DFT results

Calculations on a Sn_Pt center in A15 Cr3Pt (space group Pm-3n) (with 25% tin) with r2SCAN+SOC yield a density of states N(E) averaged over approximately EF ± 0.4 eV of 1.090 states/eV per atom.
With GGA-PBEsol, we obtain for P substituting for S (site 1 of 5) in CdZn5S5Se (space group Cm) (1 in 15) a substitutional energy of 2.29 eV.
With MACE-MPA-0 (machine-learned potential), we obtain for a neutral Pb vacancy (site 1 of 2) in NaScPb2O6 (space group R3) (30-atom cell, from the pure elements) a defect formation energy of 6.91 eV.
With rVV10, we obtain for a sheet of monoclinic titanium manganese sulfide (TiMnS4) (space group P2/m) (1-layer slab) an E_vac − EF of 5.89 eV.
With EAM (force field), we obtain for tetragonal Au-Al compound Au8Al (space group I4/mmm) a VRH shear modulus G of 26.29 GPa, a Young's modulus E in the Hill approximation of 74.53 GPa, an elastic constant C11 of 195.5 GPa, an elastic constant C12 of 116.1 GPa, an elastic constant C13 of 140.9 GPa and an elastic constant C33 of 170.2 GPa.
With HSE06, we obtain for triclinic lithium cadmium indium selenide (LiCdInSe3) (space group P1) an atomic volume of 27.2 Å^3/atom.
Calculations on a S_Se center (site 2 of 3) in monoclinic tantalum palladium selenide (Ta2PdSe6) (space group C2/m) (1/18 substitution) with HSE06+D3(BJ) yield a density of states N(E) averaged over approximately EF ± 0.4 eV of 0.111 states/eV per atom.
Calculations on a (010)-oriented surface of monoclinic magnesium carbide (Mg2C3) (space group C2/m) (7.0 Å thick film) with GGA-PBEsol yield a VBM depth below vacuum of 4.17 eV.
Calculations on the (001) surface of IrGe4 (space group Ccce) (11.4 Å film) with PET-MAD-S 1.6 (machine-learned potential) yield a surface energy per unit area of 1.15 J/m2.
With HSE12s, we obtain for a sheet of rhombohedral Nb2CSe2 (space group R-3m) (2-layer stack) (remark: doubtful: the differences between the cells may be largely numerical noise or rounding) an E_vac − EF of 5.21 eV.
With SCAN+rVV10, we obtain for a (110)-oriented surface of tetragonal La-Y-Au-Zn compound LaYAuZn (space group P4mm) (10.2 Å thick film) an E_vac − EF of 3.30 eV.
With GGA-PBEsol, we obtain for an Au_Al center in L12 TiAl3 (space group Pm-3m) (1/24 substitution) a density of states N(E) averaged over approximately EF ± 0.4 eV of 0.526 states/eV per atom.